Relaxed structures from a DFT study of interstitial Si near the interface of SiO2 on Si(001) (model 3)

They can include metastable forms and reference structures, such as a clean host or a free molecule. Learned potentials proposed many of the starting structures, and made any amorphous part.

A periodic cell (H6O69Si134, charge -1, net moment 1 μB), relaxed in r2SCAN:
209
Lattice="10.8886 0 0 0 10.8886 0 0.5359 0.1607 30.0152" pbc="T T T"
O 2.812 8.221 0.133
O 8.317 2.739 0.23
Si 4.398 4.133 0.632
Si 1.657 7.131 0.599
Si 3.931 9.343 0.618
Si 1.292 1.319 0.707
Si 7.46 7.424 0.743
Si 9.145 9.136 0.738
Si 7.248 1.596 0.768
Si 9.433 3.807 0.824
Si 2.816 5.438 1.84
Si 8.329 5.568 1.944
Si 5.585 8.241 1.925
Si 2.832 0.068 1.958
Si 0.091 8.241 1.96
Si 5.679 2.806 2.054
Si 8.302 10.882 2.092
Si 0.044 2.647 2.165
Si 4.231 6.796 3.238
Si 4.223 1.419 3.321
Si 1.484 4.116 3.319
Si 1.452 9.602 3.333
Si 6.989 4.226 3.373
Si 9.717 6.826 3.374
Si 6.84 9.6 3.401
Si 9.629 1.307 3.519
Si 2.863 8.187 4.596
Si 2.851 2.765 4.692
Si 8.303 2.819 4.731
Si 0.175 5.477 4.736
Si 5.557 5.506 4.714
Si 8.282 8.207 4.685
Si 5.532 0.084 4.752
Si 0.133 10.868 4.813
Si 1.562 6.851 6.044
Si 4.159 9.552 6.034
Si 1.491 1.4 6.089
Si 6.908 1.489 6.05
Si 4.208 4.126 6.071
Si 9.689 4.131 6.11
Si 6.924 6.867 6.075
Si 9.608 9.531 6.127
Si 8.241 0.1 7.39
Si 5.558 2.783 7.445
Si 2.864 5.474 7.44
Si 8.271 5.484 7.433
Si 0.142 8.173 7.417
Si 5.521 8.211 7.406
Si 2.833 10.906 7.435
Si 0.139 2.748 7.469
Si 6.782 9.683 8.712
Si 4.196 1.396 8.779
Si 9.64 1.379 8.812
Si 1.548 4.066 8.817
Si 6.946 4.11 8.818
Si 9.74 6.749 8.757
Si 4.216 6.835 8.817
Si 1.485 9.53 8.8
Si 8.877 8.996 9.285
Si 5.5 0.077 10.172
Si 2.896 2.728 10.178
Si 8.293 2.741 10.192
Si 11.048 5.387 10.161
Si 5.578 5.457 10.165
Si 2.84 8.182 10.175
Si 11.034 10.907 10.157
Si 8.957 7.281 10.993
Si 1.545 1.358 11.527
Si 6.863 1.413 11.542
Si 1.512 6.754 11.516
Si 4.17 9.585 11.533
Si 9.659 9.565 11.52
Si 4.249 4.088 11.551
Si 9.663 4.085 11.569
Si 6.862 6.697 11.681
Si 10.931 8.038 12.818
Si 5.543 8.228 12.849
Si 8.169 10.835 12.8
Si 11.058 2.689 12.858
Si 2.904 5.444 12.901
Si 5.553 2.759 13.004
Si 8.27 5.348 13.018
Si 2.828 10.894 12.971
Si 9.604 1.265 14.061
Si 1.431 9.366 14.149
Si 1.556 4.039 14.236
Si 4.271 6.869 14.239
Si 9.647 6.741 14.348
Si 6.886 9.505 14.274
Si 4.195 1.377 14.384
Si 6.957 4.063 14.443
Si 10.884 10.703 15.388
Si 8.394 2.589 15.576
Si 11.102 5.369 15.616
Si 2.817 8.146 15.568
Si 5.761 5.727 15.68
Si 8.269 8.161 15.651
Si 5.584 10.886 15.697
Si 3.049 2.949 15.755
O 1.057 0.848 16.099
Si 10.117 3.61 16.799
Si 4.213 4.596 16.885
Si 1.796 6.525 16.93
Si 4.008 9.613 16.914
Si 9.41 9.715 16.923
Si 7.282 1.092 16.972
Si 0.829 1.974 17.237
O 2.346 2.565 17.252
Si 6.912 7.111 17.265
O 3.008 5.558 17.474
O 8.338 10.831 17.498
H 3.104 10.542 17.651
O 5.012 3.949 18.155
H 9.714 3.97 18.172
O 6.77 1.951 18.272
O 1.089 7.154 18.261
O 10.013 8.952 18.252
Si 5.388 8.524 18.397
O 11.213 1.179 18.559
Si 6.314 3.37 18.899
O 7.55 4.43 18.925
O 9.559 6.398 18.976
Si 10.621 7.633 18.978
Si 7.976 6 19.13
O 6.005 9.794 19.272
O 4.77 7.503 19.545
Si 10.92 1.198 20.139
O 5.848 3.106 20.412
O 9.327 1.137 20.498
O 11.024 8.082 20.485
O 0.662 2.562 20.704
O 7.699 6.313 20.722
Si 5.655 10.379 20.744
O 4.67 0.769 20.782
O 0.697 10.735 20.757
O 3.254 2.933 21.03
Si 4.554 7.652 21.145
Si 4.721 2.32 21.25
O 1.585 4.936 21.407
Si 10.93 9.403 21.411
O 7.036 10.868 21.407
O 3.026 7.248 21.488
Si 8.598 0.23 21.637
Si 1.78 3.317 21.581
O 4.912 9.183 21.562
O 9.354 9.688 21.68
O 5.502 6.663 21.996
Si 7.002 6.099 22.171
Si 2.324 6.051 22.318
O 6.986 4.541 22.638
O 5.21 2.504 22.788
O 0.797 9.145 22.809
O 8.762 0.973 23.057
O 1.527 2.814 23.093
O 3.476 5.232 23.11
O 1.338 6.663 23.437
O 7.705 6.957 23.357
Si 6.207 3.491 23.606
H 1.98 3.238 23.83
Si 0.665 8.031 23.968
O 10.016 7.72 24.256
Si 8.106 1.211 24.505
O 7.218 2.563 24.457
Si 3.927 5.124 24.647
O 5.344 4.361 24.666
Si 8.572 7.207 24.699
O 7.202 10.802 24.915
O 2.751 4.224 25.315
O 4.057 6.586 25.311
O 1.349 8.568 25.311
O 9.335 1.438 25.529
O 8.703 5.804 25.513
O 7.954 8.361 25.665
O 5.442 8.842 25.715
H 2.816 10.571 25.809
Si 6.891 9.561 25.921
O 0.763 2.713 26.159
Si 4.551 7.668 26.414
Si 2.143 9.425 26.43
Si 10.165 2.248 26.647
Si 2.043 3.584 26.62
O 9.354 3.615 26.984
Si 8.971 5.195 26.991
O 3.257 8.403 27.056
O 3.13 2.626 27.329
O 5.302 4.163 27.412
O 6.939 10.191 27.418
O 5.415 6.841 27.515
O 1.105 9.977 27.542
O 1.648 4.802 27.593
O 5.386 1.457 27.72
O 10.196 6.041 27.663
O 7.613 5.371 27.84
O 10.368 1.209 27.877
Si 4.582 2.828 28.01
Si 6.028 5.455 28.101
Si 6.159 0.243 28.487
Si 0.583 5.55 28.551
Si 11.038 10.785 28.572
O 9.925 9.767 29.169
O 1.371 6.756 29.278
H 7.708 7.354 29.322
O 5.095 10.206 29.282
O 7.215 0.948 29.476
O 4.429 3.122 29.593
O 10.903 4.467 29.594
H 2.338 2.423 29.723
O 5.757 5.377 29.699
O 0.98 0.356 29.871

A periodic cell (H6O69Si134, charge -2), relaxed in r2SCAN:
209
Lattice="10.8886 0 0 0 10.8886 0 0.5359 0.1607 30.0152" pbc="T T T"
O 2.796 8.192 0.133
O 8.311 2.69 0.212
Si 1.637 7.115 0.625
Si 3.9 9.324 0.636
Si 1.244 1.297 0.717
Si 4.377 4.144 0.65
Si 7.228 1.572 0.778
Si 9.407 3.778 0.811
Si 7.422 7.416 0.759
Si 9.115 9.119 0.759
Si 2.802 5.437 1.876
Si 8.301 5.537 1.909
Si 2.759 0.036 1.957
Si 5.653 2.796 2.044
Si 0.066 8.215 1.98
Si 5.564 8.252 1.959
Si 8.272 10.863 2.112
Si 10.907 2.643 2.176
Si 4.145 1.418 3.261
Si 1.466 4.105 3.333
Si 4.208 6.803 3.281
Si 6.964 4.224 3.357
Si 9.695 6.763 3.352
Si 1.416 9.576 3.382
Si 9.6 1.296 3.528
Si 6.815 9.612 3.45
Si 5.446 0.122 4.705
Si 2.84 2.755 4.688
Si 8.287 2.827 4.71
Si 0.16 5.461 4.737
Si 5.553 5.499 4.724
Si 2.84 8.177 4.668
Si 8.274 8.171 4.682
Si 0.109 10.887 4.838
Si 6.8 1.574 5.968
Si 1.506 1.384 6.104
Si 4.202 4.119 6.078
Si 9.681 4.111 6.102
Si 1.54 6.801 6.097
Si 6.937 6.828 6.094
Si 9.632 9.473 6.096
Si 4.19 9.556 6.066
Si 7.427 10.383 6.568
Si 0.152 2.753 7.449
Si 8.306 5.458 7.44
Si 0.143 8.146 7.447
Si 5.572 8.199 7.442
Si 5.542 2.801 7.464
Si 2.877 5.453 7.462
Si 2.842 10.887 7.451
Si 9.104 10.287 8.339
Si 4.218 1.374 8.779
Si 1.527 4.083 8.821
Si 6.954 4.117 8.823
Si 4.24 6.797 8.841
Si 9.682 6.782 8.818
Si 1.483 9.533 8.824
Si 6.922 9.506 8.858
Si 9.78 1.476 8.96
Si 5.579 0.061 10.142
Si 2.897 2.717 10.18
Si 8.296 2.773 10.222
Si 11.042 5.424 10.162
Si 5.614 5.454 10.2
Si 8.288 8.092 10.181
Si 2.868 8.175 10.17
Si 0.212 10.905 10.254
Si 4.277 4.074 11.55
Si 1.526 6.765 11.523
Si 9.654 9.486 11.486
Si 4.249 9.566 11.515
Si 1.613 1.332 11.593
Si 6.914 1.387 11.553
Si 9.713 4.09 11.579
Si 7.011 6.734 11.608
Si 10.974 8.068 12.837
Si 5.622 8.189 12.825
Si 8.251 10.825 12.807
Si 11.098 2.688 12.879
Si 2.933 5.438 12.896
Si 5.598 2.755 13.001
Si 8.357 5.404 12.99
Si 2.938 10.89 12.99
Si 9.63 1.289 14.081
Si 1.464 9.405 14.13
Si 1.593 4.042 14.246
Si 4.306 6.875 14.216
Si 6.925 9.507 14.262
Si 4.265 1.385 14.416
Si 7.006 4.112 14.391
Si 9.701 6.768 14.361
Si 10.917 10.723 15.386
Si 2.833 8.146 15.539
Si 8.411 2.628 15.569
Si 11.136 5.371 15.622
Si 5.791 5.734 15.659
Si 8.295 8.175 15.656
Si 5.639 10.878 15.707
Si 3.083 2.951 15.766
O 1.101 0.843 16.12
Si 10.143 3.617 16.803
Si 4.25 4.606 16.875
Si 1.827 6.531 16.924
Si 4.031 9.611 16.888
Si 9.443 9.728 16.918
Si 7.32 1.107 16.968
Si 0.858 1.983 17.241
O 2.374 2.577 17.267
Si 6.934 7.114 17.259
O 3.052 5.579 17.468
O 8.398 10.868 17.504
H 3.141 10.539 17.643
O 5.046 3.97 18.156
H 9.758 3.977 18.184
O 6.798 1.958 18.276
O 1.117 7.159 18.261
O 10.047 8.966 18.253
Si 5.395 8.515 18.379
O 0.35 1.189 18.567
Si 6.343 3.377 18.897
O 7.582 4.434 18.941
O 9.578 6.413 18.987
Si 10.648 7.643 18.973
Si 7.994 6.01 19.131
O 6 9.796 19.256
O 4.774 7.505 19.539
Si 10.924 1.21 20.139
O 5.861 3.108 20.408
O 9.329 1.148 20.491
O 11.048 8.092 20.484
O 0.655 2.576 20.712
O 7.707 6.322 20.725
Si 5.649 10.387 20.722
O 4.663 0.778 20.767
O 0.697 10.751 20.771
O 3.255 2.949 21.003
Si 4.555 7.661 21.136
Si 4.718 2.331 21.231
O 1.585 4.949 21.4
Si 10.928 9.412 21.407
O 7.03 10.878 21.383
O 3.027 7.259 21.487
O 4.907 9.195 21.549
Si 8.591 0.234 21.619
Si 1.785 3.33 21.572
O 9.345 9.689 21.654
O 5.503 6.677 21.994
Si 7.002 6.108 22.169
Si 2.319 6.064 22.314
O 6.974 4.549 22.636
O 5.188 2.518 22.775
O 0.772 9.158 22.818
O 8.744 0.963 23.046
O 1.55 2.821 23.085
O 3.464 5.242 23.111
O 1.324 6.676 23.424
O 7.704 6.96 23.359
Si 6.189 3.498 23.597
H 1.997 3.25 23.822
Si 0.652 8.039 23.972
O 10.007 7.721 24.275
O 7.197 2.56 24.439
Si 8.084 1.207 24.492
O 5.329 4.365 24.661
Si 3.908 5.122 24.651
Si 8.558 7.211 24.711
O 7.178 10.802 24.908
O 2.734 4.209 25.305
O 4.023 6.582 25.318
O 1.349 8.573 25.307
O 9.317 1.445 25.505
O 8.683 5.809 25.524
O 7.933 8.371 25.663
O 5.417 8.836 25.698
H 2.785 10.584 25.844
Si 6.86 9.563 25.919
O 0.741 2.705 26.162
Si 4.53 7.667 26.416
Si 2.118 9.426 26.449
Si 10.139 2.24 26.642
Si 2.021 3.58 26.618
O 9.328 3.61 26.973
Si 8.95 5.19 27.003
O 3.241 8.406 27.061
O 3.107 2.626 27.328
O 5.277 4.162 27.411
O 6.891 10.193 27.412
O 5.406 6.84 27.502
O 1.059 9.952 27.55
O 1.626 4.811 27.572
O 5.355 1.459 27.747
O 10.175 6.032 27.675
O 7.589 5.36 27.844
O 10.318 1.179 27.851
Si 4.552 2.834 28.026
Si 6.003 5.453 28.106
Si 6.122 0.233 28.505
Si 0.564 5.531 28.561
Si 10.982 10.765 28.575
O 9.877 9.745 29.176
O 1.351 6.726 29.301
H 7.656 7.38 29.333
O 5.059 10.192 29.292
O 7.195 0.918 29.483
O 4.381 3.15 29.598
O 10.885 4.417 29.567
H 2.323 2.385 29.734
O 5.721 5.39 29.697
O 0.911 0.363 29.863

A periodic cell (H6O69Si134, charge -2), relaxed in r2SCAN:
209
Lattice="10.8886 0 0 0 10.8886 0 0.5359 0.1607 30.0152" pbc="T T T"
O 2.788 8.207 0.124
O 8.287 2.724 0.221
Si 4.371 4.129 0.642
Si 1.632 7.122 0.604
Si 3.905 9.328 0.623
Si 1.255 1.291 0.703
Si 9.11 9.124 0.736
Si 7.221 1.583 0.774
Si 9.4 3.792 0.826
Si 7.427 7.404 0.755
Si 2.792 5.433 1.848
Si 5.552 8.227 1.938
Si 2.791 0.048 1.956
Si 8.296 5.545 1.958
Si 0.064 8.239 1.955
Si 5.646 2.791 2.056
Si 8.268 10.865 2.098
Si 10.899 2.621 2.154
Si 4.175 1.405 3.307
Si 1.454 4.093 3.294
Si 4.197 6.788 3.268
Si 6.957 4.196 3.392
Si 9.686 6.83 3.359
Si 1.427 9.588 3.356
Si 6.806 9.586 3.41
Si 9.598 1.289 3.523
Si 2.82 8.165 4.65
Si 5.456 0.055 4.734
Si 2.825 2.764 4.686
Si 0.138 5.456 4.684
Si 5.538 5.498 4.73
Si 8.266 8.207 4.697
Si 8.255 2.768 4.751
Si 0.11 10.867 4.823
Si 6.82 1.42 6.047
Si 1.496 6.783 6.05
Si 1.468 1.406 6.088
Si 4.185 4.119 6.079
Si 9.652 4.142 6.06
Si 6.907 6.861 6.092
Si 4.14 9.534 6.087
Si 9.601 9.542 6.147
Si 2.808 0.041 7.445
Si 8.193 0.085 7.387
Si 5.536 2.77 7.448
Si 11.017 2.812 7.409
Si 8.28 5.476 7.431
Si 11.003 8.14 7.412
Si 2.862 5.481 7.454
Si 5.541 8.207 7.464
Si 9.53 1.548 8.671
Si 1.475 9.506 8.743
Si 4.195 1.382 8.793
Si 1.501 4.11 8.81
Si 6.925 4.121 8.812
Si 9.669 6.792 8.801
Si 6.92 9.587 8.81
Si 4.226 6.815 8.86
Si 10.155 10.345 9.209
Si 8.303 8.174 10.126
Si 2.873 2.751 10.16
Si 8.262 2.781 10.191
Si 11.025 5.436 10.164
Si 5.599 5.455 10.187
Si 2.818 8.202 10.193
Si 5.537 10.931 10.161
Si 0.912 10.256 11.012
Si 6.883 1.398 11.536
Si 4.253 4.09 11.55
Si 1.496 6.768 11.546
Si 9.651 9.448 11.547
Si 4.183 9.6 11.546
Si 1.621 1.438 11.639
Si 9.676 4.106 11.555
Si 6.976 6.794 11.55
Si 5.593 8.214 12.806
Si 8.243 10.861 12.786
Si 11.053 2.74 12.888
Si 2.907 5.447 12.9
Si 8.334 5.45 12.944
Si 10.936 8.004 12.913
Si 5.583 2.768 12.992
Si 2.924 10.952 13.034
Si 9.627 1.297 14.079
Si 1.448 9.411 14.111
Si 4.289 6.891 14.209
Si 6.934 9.509 14.236
Si 1.578 4.053 14.268
Si 6.997 4.143 14.353
Si 9.689 6.705 14.425
Si 4.287 1.4 14.452
Si 10.913 10.715 15.378
Si 2.809 8.154 15.534
Si 8.401 2.648 15.553
Si 5.776 5.743 15.646
Si 11.117 5.333 15.684
Si 8.287 8.171 15.655
Si 5.659 10.871 15.707
Si 3.074 2.955 15.781
O 1.103 0.83 16.114
Si 10.133 3.571 16.843
Si 4.238 4.619 16.876
Si 1.818 6.539 16.934
Si 4.029 9.612 16.877
Si 9.439 9.731 16.913
Si 7.321 1.115 16.959
Si 0.859 1.95 17.252
O 2.366 2.567 17.278
Si 6.919 7.118 17.254
O 3.053 5.598 17.482
O 8.417 10.894 17.496
H 3.155 10.559 17.629
H 9.739 3.911 18.227
O 5.044 3.98 18.15
O 6.795 1.964 18.267
O 1.119 7.178 18.273
O 10.035 8.971 18.256
Si 5.385 8.515 18.375
O 0.383 1.138 18.58
Si 6.338 3.382 18.889
O 7.577 4.439 18.938
O 9.575 6.414 18.975
Si 10.64 7.649 18.973
Si 7.99 6.015 19.12
O 6.004 9.787 19.257
O 4.756 7.509 19.536
Si 10.937 1.188 20.145
O 5.858 3.109 20.401
O 9.341 1.129 20.491
O 11.032 8.087 20.49
O 0.661 2.563 20.707
O 7.71 6.325 20.719
Si 5.657 10.377 20.723
O 4.674 0.771 20.768
O 0.707 10.739 20.801
O 3.259 2.933 21.016
Si 4.551 7.657 21.132
Si 4.728 2.323 21.23
O 1.594 4.937 21.391
Si 10.93 9.399 21.424
O 7.039 10.866 21.386
O 3.024 7.257 21.495
Si 8.598 0.227 21.624
Si 1.787 3.318 21.57
O 4.914 9.187 21.554
O 9.352 9.684 21.685
O 5.499 6.664 21.982
Si 7.001 6.106 22.159
Si 2.323 6.051 22.31
O 6.982 4.548 22.635
O 5.208 2.508 22.773
O 0.784 9.133 22.828
O 8.747 0.972 23.046
O 1.538 2.821 23.086
O 3.471 5.232 23.108
O 1.323 6.645 23.426
O 7.693 6.962 23.354
Si 6.2 3.494 23.596
H 1.99 3.249 23.82
Si 0.654 8.008 23.974
O 10.007 7.696 24.269
O 7.208 2.563 24.448
Si 8.091 1.207 24.494
Si 3.916 5.12 24.647
O 5.333 4.356 24.661
Si 8.554 7.202 24.702
O 7.184 10.8 24.906
O 2.737 4.221 25.312
O 4.042 6.58 25.314
O 1.349 8.528 25.317
O 9.321 1.43 25.515
O 8.668 5.797 25.514
O 7.942 8.365 25.661
O 5.428 8.833 25.708
H 2.784 10.555 25.811
Si 6.873 9.56 25.917
O 0.746 2.705 26.149
Si 4.541 7.661 26.417
Si 2.122 9.404 26.436
Si 10.149 2.237 26.639
Si 2.024 3.578 26.615
O 9.336 3.604 26.97
Si 8.95 5.183 26.99
O 3.251 8.398 27.062
O 3.111 2.619 27.319
O 5.281 4.155 27.41
O 6.912 10.192 27.411
O 5.409 6.831 27.51
O 1.065 9.947 27.531
O 1.622 4.79 27.59
O 5.359 1.45 27.729
O 10.178 6.032 27.65
O 7.596 5.351 27.843
O 10.349 1.192 27.861
Si 4.556 2.824 28.016
Si 6.01 5.442 28.106
Si 6.132 0.234 28.494
Si 0.557 5.539 28.553
Si 11.003 10.761 28.565
O 9.88 9.755 29.158
O 1.349 6.743 29.276
H 7.674 7.338 29.332
O 5.072 10.19 29.281
O 7.193 0.935 29.475
O 4.39 3.128 29.592
O 10.863 4.457 29.585
H 2.307 2.391 29.716
O 5.734 5.367 29.699
O 0.955 0.327 29.853

A periodic cell (H6O69Si134), relaxed in r2SCAN:
209
Lattice="10.8886 0 0 0 10.8886 0 0.5359 0.1607 30.0152" pbc="T T T"
O 2.825 8.227 0.132
O 8.335 2.742 0.226
Si 4.404 4.141 0.616
Si 1.667 7.138 0.581
Si 3.946 9.348 0.61
Si 1.296 1.321 0.695
Si 7.462 7.418 0.748
Si 9.15 9.137 0.723
Si 7.263 1.6 0.751
Si 9.445 3.814 0.817
Si 2.828 5.448 1.83
Si 2.847 0.077 1.947
Si 5.59 8.246 1.929
Si 0.103 8.254 1.939
Si 5.691 2.813 2.034
Si 8.336 5.562 1.95
Si 8.313 10.884 2.076
Si 0.058 2.656 2.158
Si 4.236 6.798 3.246
Si 4.245 1.429 3.306
Si 1.502 4.126 3.305
Si 9.73 6.845 3.35
Si 1.468 9.609 3.32
Si 6.993 4.21 3.379
Si 6.855 9.607 3.391
Si 9.642 1.308 3.502
Si 2.868 8.198 4.609
Si 5.55 0.089 4.742
Si 2.878 2.781 4.675
Si 8.306 2.79 4.736
Si 0.183 5.497 4.702
Si 5.573 5.511 4.715
Si 8.292 8.21 4.675
Si 0.159 10.886 4.795
Si 1.552 6.854 6.049
Si 4.186 9.567 6.03
Si 1.518 1.42 6.063
Si 6.929 1.445 6.089
Si 4.226 4.135 6.073
Si 9.69 4.159 6.051
Si 6.938 6.877 6.077
Si 9.639 9.54 6.093
Si 2.857 0.039 7.413
Si 8.31 0.077 7.427
Si 0.161 2.812 7.386
Si 8.303 5.486 7.421
Si 0.155 8.184 7.405
Si 5.567 8.252 7.42
Si 5.579 2.789 7.455
Si 2.894 5.506 7.453
Si 9.703 1.466 8.75
Si 4.208 1.405 8.778
Si 1.529 4.109 8.788
Si 6.959 4.135 8.821
Si 9.737 6.792 8.767
Si 4.263 6.861 8.831
Si 1.52 9.53 8.765
Si 6.913 9.645 8.801
Si 0.232 0.103 10.049
Si 8.247 8.114 9.991
Si 5.524 0.084 10.179
Si 8.294 2.742 10.182
Si 2.888 2.761 10.167
Si 11.037 5.409 10.157
Si 5.644 5.509 10.207
Si 2.851 8.196 10.176
Si 9.045 10.261 10.739
Si 1.535 1.387 11.531
Si 4.242 4.133 11.547
Si 1.541 6.727 11.498
Si 4.17 9.604 11.538
Si 6.808 1.488 11.562
Si 9.666 4.087 11.555
Si 7.024 6.875 11.665
Si 8.901 8.538 12.341
Si 8.062 10.905 12.833
Si 11.04 2.702 12.867
Si 2.891 5.435 12.918
Si 11.021 7.849 12.936
Si 5.528 8.244 12.867
Si 5.495 2.813 13.014
Si 8.337 5.401 12.996
Si 2.816 10.909 12.965
Si 9.586 1.269 14.052
Si 1.383 9.389 14.12
Si 4.248 6.877 14.242
Si 1.537 4.032 14.261
Si 6.838 9.522 14.323
Si 4.17 1.394 14.401
Si 6.944 4.125 14.388
Si 9.694 6.652 14.482
Si 10.845 10.698 15.386
Si 8.345 2.597 15.544
Si 2.754 8.136 15.551
Si 11.086 5.259 15.735
Si 5.749 5.743 15.68
Si 8.255 8.155 15.655
Si 5.502 10.887 15.744
Si 3.028 2.95 15.77
O 1.06 0.814 16.075
Si 10.073 3.501 16.861
Si 4.208 4.599 16.891
Si 3.917 9.603 16.934
Si 9.38 9.718 16.931
Si 7.228 1.099 16.965
Si 1.774 6.509 16.955
Si 0.825 1.903 17.253
O 2.32 2.547 17.252
Si 6.888 7.129 17.274
O 3.026 5.587 17.481
O 8.31 10.851 17.466
H 2.998 10.488 17.704
H 9.653 3.842 18.234
O 5.005 3.949 18.153
O 6.775 1.971 18.272
O 1.079 7.18 18.267
O 9.994 8.967 18.257
Si 5.339 8.521 18.394
O 0.372 1.079 18.57
Si 6.308 3.382 18.909
O 7.535 4.452 18.916
O 9.549 6.407 18.954
Si 10.607 7.648 18.989
Si 7.966 6.016 19.138
O 5.951 9.808 19.24
O 4.751 7.494 19.543
Si 10.946 1.163 20.149
O 5.846 3.117 20.418
O 9.35 1.108 20.483
O 11.005 8.085 20.494
O 0.68 2.551 20.665
O 7.704 6.325 20.727
Si 5.648 10.377 20.734
O 4.677 0.775 20.791
O 0.721 10.722 20.807
O 3.26 2.934 21.041
Si 4.544 7.647 21.148
Si 4.726 2.325 21.264
O 1.583 4.93 21.4
Si 10.939 9.392 21.449
O 7.052 10.838 21.362
O 3.017 7.244 21.494
Si 8.603 0.224 21.632
Si 1.776 3.311 21.57
O 4.91 9.179 21.551
O 9.367 9.689 21.725
O 5.498 6.658 21.987
Si 7 6.103 22.176
Si 2.325 6.036 22.32
O 6.993 4.543 22.637
O 5.224 2.505 22.797
O 0.815 9.111 22.834
O 8.733 1.003 23.034
O 1.5 2.802 23.077
O 3.485 5.217 23.098
O 7.691 6.964 23.362
O 1.349 6.633 23.456
Si 6.217 3.498 23.614
H 1.952 3.22 23.817
Si 0.669 7.996 23.99
O 10.017 7.683 24.252
Si 8.107 1.22 24.499
O 7.224 2.576 24.477
Si 3.931 5.126 24.639
O 5.352 4.372 24.669
Si 8.567 7.2 24.701
O 7.21 10.806 24.906
O 2.757 4.224 25.309
O 4.055 6.592 25.299
O 1.333 8.528 25.346
O 9.348 1.435 25.513
O 8.682 5.796 25.517
O 7.969 8.367 25.664
O 5.454 8.843 25.7
H 2.798 10.551 25.776
Si 6.901 9.563 25.909
O 0.771 2.712 26.152
Si 4.564 7.67 26.399
Si 2.146 9.411 26.429
Si 10.174 2.244 26.635
Si 2.052 3.582 26.611
O 9.361 3.608 26.983
Si 8.974 5.187 26.988
O 3.278 8.408 27.056
O 3.137 2.625 27.323
O 5.313 4.162 27.41
O 6.947 10.192 27.409
O 5.434 6.84 27.496
O 1.66 4.796 27.594
O 1.131 9.977 27.559
O 5.394 1.459 27.722
O 10.204 6.036 27.652
O 10.378 1.205 27.867
O 7.628 5.363 27.859
Si 4.588 2.83 28.002
Si 6.038 5.457 28.09
Si 6.173 0.246 28.475
Si 0.593 5.555 28.537
Si 11.045 10.784 28.566
O 9.927 9.764 29.158
O 1.383 6.764 29.265
H 7.707 7.343 29.33
O 5.117 10.21 29.284
O 7.233 0.948 29.466
O 4.428 3.127 29.589
O 10.917 4.487 29.601
H 2.34 2.417 29.703
O 5.754 5.39 29.691
O 0.964 0.357 29.885
